DFT results

We ran r2SCAN on CNa₂O₇SiSn (P2₁/m, No. 11) and found that its distance to the next valence band is 0.00 eV.
We ran r2SCAN on alpha-La₂O₆W and found that its distance to the next valence band is 0.00 eV.
We ran r2SCAN on NaLiNH (Pnma) and found that its distance to the next valence band is 0.00 eV.
We ran r2SCAN+rVV10 on H₂ILa (R3̄m, No. 166) and found that its distance to the next valence band is 0.42 eV.
When Ba₄Cl₃H₄I (P4mm, No. 99) is calculated with r2SCAN+rVV10, the distance to the next valence band is 0.25 eV.
We ran r2SCAN on post-perovskite CaO₃Sn and found that its distance to the next valence band is 0.00 eV.
We ran r2SCAN on Ba₄FKO₁₄Ti₅ (P4/mmm, No. 123) and found that its distance to the next valence band is 0.01 eV.
We ran r2SCAN+rVV10 on Rb2CaBrCl3 (Immm) and found that its distance to the next valence band is 0.04 eV.
We ran r2SCAN+rVV10 on Ba3In2As4 (C2/m) and found that its distance to the next valence band is 0.42 eV.
When Rb2ZnCl4 (Pnma) is calculated with r2SCAN+rVV10, the distance to the next valence band is 0.00 eV.
When potassium calcium magnesium arsenide (K₂CaMgAs₂) (P4̄m2, No. 115) is calculated with r2SCAN+rVV10, the distance to the next valence band is 0.00 eV.
We ran r2SCAN+rVV10 on barium tin antimonide (Ba₃Sn₂Sb₄) (C2/c, No. 15) and found that its distance to the next valence band is 0.30 eV.